First-principles data

AM05 gives tetragonal Ga1 Ni3 (No. 139) ([110] axis strained uniaxially by -0.75%) (remark: doubtful: the average over energy may be far from the value at the Fermi level itself, and can even change the other way) a density of states within about 0.2 eV of the Fermi level of 1.294 states/eV per atom. hybrid DFT (HSE06) predicts that tetragonal Ba2 Mo1 O6 Pb1 (No. 87) has a calculated smallest direct gap of 2.371 eV. DFT-PBEsol gives orthorhombic Gd2 Ni1 O5 Pb1 (No. 71) a volume of 13.3 Å³/atom. DFT-PBEsol predicts that tetragonal ordered Hf0.75Zr0.25Cu (No. 123) (remark: doubtful) has a net magnetic moment of 0.09 μB/atom.